ωB97M-V//ωB97X-D3(BJ) run on gaseous LuI, name: lutetium monoiodide finished: Lu 6s character of the orbital vacated on vertical ionization = 79 %, I 5p character of the orbital vacated on vertical ionization = 8 %, Lu 5d character of the orbital vacated on vertical ionization = 5 %, proportion of the orbital vacated on vertical ionisation lying outside the occupied shells of the free atoms = 6 %, root-mean-square radius of the orbital emptied on vertical ionisation = 2.1 angstrom
ωB97M-V//ωB97X-D3(BJ) run on gaseous LuF, name: lutetium monofluoride finished: Lu 6s character of the orbital vacated on vertical ionization = 90 %, proportion of the orbital vacated on vertical ionisation lying outside the occupied shells of the free atoms = 5 %, root-mean-square radius of the orbital emptied on vertical ionisation = 2.0 angstrom
ωB97M-V//ωB97X-D3(BJ) run on gaseous LuMe, name: methyllutetium finished: Lu 6s character of the orbital vacated on vertical ionization = 73 %, Lu 5d character of the orbital vacated on vertical ionization = 8 %, C 2p character of the orbital vacated on vertical ionization = 7 %, proportion of the orbital vacated on vertical ionisation lying outside the occupied shells of the free atoms = 9 %, root-mean-square radius of the orbital emptied on vertical ionisation = 2.1 angstrom